Simulation summary

formula & space group & system & method & remark & result \\
\hline
SrTi$_4$O$_8$ (strontium titanium oxide) & R-3m & manganese incorporated on the titanium sublattice (site 1 of 2), substituted fraction x = 1/8 & r2SCAN meta-GGA & doubtful: the cells may be in different spin or electronic states, so their differences needn't come from the stated change & density of states within about 0.4 eV of the Fermi energy 0.272 states/eV per atom; total spin magnetic moment of the cell 6.903 Bohr magnetons \\
Nb2Al & I4/mcm & - & HSE12 & - & density of states within about 0.4 eV of the Fermi energy 0.472 states/eV per atom \\
SrPdAu$_4$ intermetallic & P-6m2 & neutral vacancy on the gold sublattice (6-fold site), supercell of 36 atoms & vdW-DF3-opt2 & doubtful & density of states within about 0.4 eV of the Fermi energy 0.257 states/eV per atom \\
2H-TaSe$_2$ & - & lead incorporated on the tantalum sublattice, 5.56% Pb substitution & optB88-vdW & doubtful: the cells may differ in a second way, such as a distortion that only some of them made, so their differences needn't come from the stated change & density of states within about 0.4 eV of the Fermi energy 0.600 states/eV per atom \\
Ge$_7$Si$_2$C$_3$ & Cm & neutral vacancy on the carbon sublattice (site 2 of 3), supercell of 36 atoms & r2SCAN meta-GGA & - & density of states within about 0.4 eV of the Fermi energy 0.152 states/eV per atom \\
BaSrGe$_2$ (barium strontium germanide) & Pmc2$_1$ & neutral vacancy on the barium sublattice, supercell of 32 atoms & N12 & - & density of states within about 0.4 eV of the Fermi energy 0.491 states/eV per atom \\
Co$_2$HfSi$_2$ (cobalt hafnium silicide) & I4/mmm & sodium incorporated on the hafnium sublattice, substituted fraction x = 1/5 & DFT-LDA & - & density of states within about 0.4 eV of the Fermi energy 0.538 states/eV per atom \\
Ru$_6$Pt intermetallic & P-3m1 & nickel incorporated on the platinum sublattice, 25% Ni substitution & r2SCAN meta-GGA & - & density of states within about 0.4 eV of the Fermi energy 0.889 states/eV per atom \\
Pt$_3$Ag$_3$Te$_8$ (platinum silver telluride) & R-3m & iodine incorporated on the tellurium sublattice (next to 1 Ag and 3 Pt), substituted fraction x = 1/16 & r2SCAN+SOC & - & density of states within about 0.4 eV of the Fermi energy 0.552 states/eV per atom \\
tetragonal YSi$_2$ & - & magnesium incorporated on the silicon sublattice, substituted fraction x = 1/20 & r2SCAN meta-GGA & - & density of states within about 0.4 eV of the Fermi energy 0.399 states/eV per atom \\
Ge$_7$Si$_4$C$_3$ & R3m & neutral vacancy on the germanium sublattice (site 2 of 7), supercell of 42 atoms & DFT (PBEsol) & - & density of states within about 0.4 eV of the Fermi energy 0.157 states/eV per atom \\
Au$_4$Ag$_4$Sn intermetallic & I4/mmm & - & HSE06 hybrid DFT & - & density of states within about 0.4 eV of the Fermi energy 0.236 states/eV per atom \\
VSnSe4 & P2/m & - & BEEF-vdW & - & density of states within about 0.4 eV of the Fermi energy 0.618 states/eV per atom; spin polarization near E$_F$ 53.25 %; largest local spin magnetic moment μ$_{spin}$ 1.103 Bohr magnetons \\
MnNi$_6$Zn intermetallic & P-6m2 & neutral hydrogen at an interstitial site, supercell of 24 atoms & DFT (PBEsol) & - & density of states within about 0.4 eV of the Fermi energy 1.081 states/eV per atom; spin polarization near E$_F$ -11.64 %; total spin magnetic moment of the cell 16.23 Bohr magnetons; largest local spin magnetic moment μ$_{spin}$ 3.009 Bohr magnetons \\
Sc$_3$Cu$_2$Ga$_3$ intermetallic & Cmcm & hafnium incorporated on the scandium sublattice (next to 4 Cu, 7 Ga and 4 Sc), substituted fraction x = 1/18 & HSE06 hybrid DFT & - & density of states within about 0.4 eV of the Fermi energy 0.421 states/eV per atom \\
SrPdSb (strontium palladium antimonide) & P6$_3$/mmc & (11-20)-oriented surface, 4.5 Å thin film & HISS & - & density of states within about 0.4 eV of the Fermi energy 0.623 states/eV per atom \\
Ru3Pt5Al8 & Pm-3m & - & HSE06 hybrid DFT & doubtful & density of states within about 0.4 eV of the Fermi energy 0.248 states/eV per atom \\
CaPd4Ga6 & P-6m2 & Al substituting for Ga (11-fold site), 5.56% Al & MS1 & - & density of states within about 0.4 eV of the Fermi energy 0.345 states/eV per atom \\
ScZr4Ni5Sn5 & R3m & neutral Zr-on-Sn antisite (site 3 of 5), 45-atom cell & DFT (PBEsol) & doubtful: the average over energy may be far from the value at the Fermi level itself, and can even change the other way & density of states within about 0.4 eV of the Fermi energy 0.448 states/eV per atom \\
ScRh$_2$Si (scandium rhodium silicide) & I4/mmm & neutral antisite scandium on the rhodium sublattice, supercell of 32 atoms & HSE06 hybrid DFT & - & density of states within about 0.4 eV of the Fermi energy 0.258 states/eV per atom \\
Pt$_4$NiCu$_{11}$ intermetallic & Fmmm & neutral vacancy on the copper sublattice (site 4 of 5), supercell of 32 atoms & HSE12s & - & density of states within about 0.4 eV of the Fermi energy 0.306 states/eV per atom \\
AgCuSnTe3 & P21/m & neutral Cu vacancy, 24-atom cell & DFT-LDA & doubtful: the cells may differ in a second way, such as a distortion that only some of them made, so their differences needn't come from the stated change & density of states within about 0.4 eV of the Fermi energy 0.496 states/eV per atom \\
HfTiGaC (hafnium titanium gallium carbide) & P-3m1 & boron incorporated on the carbon sublattice (next to 6 Ti), substituted fraction x = 1/8 & r2SCAN meta-GGA & - & density of states within about 0.4 eV of the Fermi energy 0.358 states/eV per atom \\
Sr$_2$PtZn intermetallic & Amm2 & mercury incorporated on the zinc sublattice, substituted fraction x = 1/6 & DFT (PBEsol) & - & density of states within about 0.4 eV of the Fermi energy 0.539 states/eV per atom \\